DFT results

BiSb3SeSTe4, 2D sheet; LDA (remark: doubtful: it includes the strain energy of another functional's geometry); alloy formation energy referenced to the corresponding BiSb3Se2Te4 and BiSb3S2Te4 sheets: 1.686 meV per atom